Computed values

According to r²SCAN, Sr2Pt3AuAl4 (P-4m2) has a ħω_p (intraband, unscreened) of 4.70 eV, a minimum Drude plasma frequency over polarization directions of 3.52 eV, a lowest-energy plasmon of 11.86 eV, a LSPR quality factor −ε′/ε″ (λ = 633 nm) of 1.0, a total solar absorptance of an opaque surface of 29 % and a T_lum (film thickness 10 nm) of 34 %.

At the r²SCAN level, Sc2PtSn (P4/mmm) shows a ħω_p (intraband, unscreened) of 4.69 eV, a minimum Drude plasma frequency over polarization directions of 4.51 eV, a lowest-energy plasmon of 13.42 eV, a LSPR quality factor −ε′/ε″ (λ = 633 nm) of 0.22, a total solar absorptance of an opaque surface of 42 % and a T_lum (film thickness 10 nm) of 28 %.

At the r²SCAN level, Hf3SnC (Cmcm) shows a ħω_p (intraband, unscreened) of 3.91 eV, a minimum Drude plasma frequency over polarization directions of 2.66 eV, a lowest-energy plasmon of 18.47 eV, a total solar absorptance of an opaque surface of 50 %, a T_lum (film thickness 10 nm) of 31 % and a hyperbolic window width of 0.00 eV.

According to r²SCAN, LaRhPd2Al4 (R-3m) has a ħω_p (intraband, unscreened) of 4.31 eV, a minimum Drude plasma frequency over polarization directions of 3.08 eV, a lowest-energy plasmon of 15.16 eV, a LSPR quality factor −ε′/ε″ (λ = 633 nm) of 0.29, a total solar absorptance of an opaque surface of 41 % and a T_lum (film thickness 10 nm) of 36 %.

According to r²SCAN, NbNi2P2 (P-3m1) has a ħω_p (intraband, unscreened) of 4.68 eV, a minimum Drude plasma frequency over polarization directions of 4.37 eV, a lowest-energy plasmon of 20.90 eV, a total solar absorptance of an opaque surface of 45 %, a T_lum (film thickness 10 nm) of 22 % and a hyperbolic window width of 0.00 eV.

According to r²SCAN, PdAuSn4 (P21/c) has a ħω_p (intraband, unscreened) of 4.74 eV, a minimum Drude plasma frequency over polarization directions of 4.18 eV, a lowest-energy plasmon of 11.77 eV, a LSPR quality factor −ε′/ε″ (λ = 633 nm) of 0.43, a total solar absorptance of an opaque surface of 29 % and a T_lum (film thickness 10 nm) of 14 %.

At the r²SCAN level, YbZnPb (P6_3mc) shows a ħω_p (intraband, unscreened) of 2.31 eV, a minimum Drude plasma frequency over polarization directions of 1.51 eV, a lowest-energy plasmon of 12.02 eV, a total solar absorptance of an opaque surface of 45 %, a T_lum (film thickness 10 nm) of 10 % and a hyperbolic window width of 0.00 eV.

At the r²SCAN level, Y3CuS2 (Immm) shows a ħω_p (intraband, unscreened) of 3.05 eV, a minimum Drude plasma frequency over polarization directions of 2.37 eV, a lowest-energy plasmon of 12.69 eV, a total solar absorptance of an opaque surface of 54 %, a T_lum (film thickness 10 nm) of 43 % and a hyperbolic window width of 0.00 eV.

According to r²SCAN, SrAg3Al2 (Cmcm) has a ħω_p (intraband, unscreened) of 3.97 eV, a minimum Drude plasma frequency over polarization directions of 3.69 eV, a lowest-energy plasmon of 8.75 eV, a LSPR quality factor −ε′/ε″ (λ = 633 nm) of 0.36, a total solar absorptance of an opaque surface of 38 % and a T_lum (film thickness 10 nm) of 28 %.

At the r²SCAN level, CaLaY2S4 (P2/m) shows a ħω_p (intraband, unscreened) of 4.66 eV, a minimum Drude plasma frequency over polarization directions of 4.44 eV, a lowest-energy plasmon of 2.64 eV, a photon-energy span of the clear window above the plasmon of 0.00 eV, a LSPR quality factor −ε′/ε″ (λ = 633 nm) of 1.5 and a total solar absorptance of an opaque surface of 37 %.

At the r²SCAN level, BaRhZn (P-6m2) shows a ħω_p (intraband, unscreened) of 3.99 eV, a minimum Drude plasma frequency over polarization directions of 2.46 eV, a lowest-energy plasmon of 5.78 eV, a total solar absorptance of an opaque surface of 48 %, a T_lum (film thickness 10 nm) of 27 % and a hyperbolic window width of 0.10 eV.

At the r²SCAN level, Mo2NiP3 (C2/m) shows a ħω_p (intraband, unscreened) of 2.53 eV, a minimum Drude plasma frequency over polarization directions of 2.26 eV, a lowest-energy plasmon of 22.14 eV, a total solar absorptance of an opaque surface of 46 %, a T_lum (film thickness 10 nm) of 20 % and a hyperbolic window width of 0.00 eV.